orthorhombic InSb (indium antimonide) (space group Cmcm, orthorhombic) (at 4 GPa) was studied in r²SCAN+D4, where its R at 589 nm equals 71.74 %, its refractive index n (λ = 589 nm) equals 3.904, its 589 nm extinction coefficient equals 5.587, its refractive index n (λ = 193 nm) equals 0.715 and its 193 nm extinction coefficient equals 2.253. Experiment gives InSb (phase not stated) at ambient pressure a refractive index of 4 (infrared).
orthorhombic MgVO3 (magnesium vanadium oxide) (space group Cmcm, orthorhombic) (biaxial ε∥ = -1%, (010) plane) was studied in OFR2, where its R at 589 nm equals 13.62 %, its refractive index n (λ = 589 nm) equals 2.029, its 589 nm extinction coefficient equals 0.469, its refractive index n (λ = 193 nm) equals 2.168 and its 193 nm extinction coefficient equals 1.016.
Within r²SCAN, Ru2AgCu5 (space group P3m1) (-3% uniaxial strain along [0001]) is found to have a R at 589 nm of 66.32 %, a refractive index n (λ = 589 nm) of 2.454, a 589 nm extinction coefficient of 4.149, a refractive index n (λ = 193 nm) of 1.131 and a 193 nm extinction coefficient of 1.848.
Nb5Mn4Ru (space group P4/mmm) was studied in PBEsol, where its R at 589 nm equals 67.18 %, its refractive index n (λ = 193 nm) equals 0.816 and its 193 nm extinction coefficient equals 2.962.
Within PBEsol, PtCu3 (space group Pmm2) (-3% uniaxial strain along [010], other dimensions held) is found to have a R at 589 nm of 63.12 %, a refractive index n (λ = 589 nm) of 2.440, a 589 nm extinction coefficient of 3.825 and a 193 nm extinction coefficient of 1.701.
Ni2In-type strontium fluoride (at 12 GPa) was studied in HSE06+BSE, where its R at 589 nm equals 6.306 %, its refractive index n (λ = 589 nm) equals 1.671, its refractive index n (λ = 193 nm) equals 1.882 and its 193 nm extinction coefficient equals 0.000. In experiments on SrF2 (Fm-3m) at ambient pressure, the refractive index is 1.442 (at 589 nm, 298 K).
monoclinic PdPtCu2O4 (palladium platinum copper oxide) (space group P2/m, monoclinic) (under uniaxial strain of -3% in the [001] direction, other dimensions fixed) was studied in PBEsol, where its R at 589 nm equals 67.89 %, its refractive index n (λ = 589 nm) equals 1.210, its 589 nm extinction coefficient equals 3.192, its refractive index n (λ = 193 nm) equals 1.169 and its 193 nm extinction coefficient equals 1.204.
Within r²SCAN, hexagonal SrPd3Au2 intermetallic (space group P6/mmm, hexagonal) is found to have a R at 589 nm of 57.15 %, a refractive index n (λ = 589 nm) of 2.850, a 589 nm extinction coefficient of 3.432 and a 193 nm extinction coefficient of 1.492.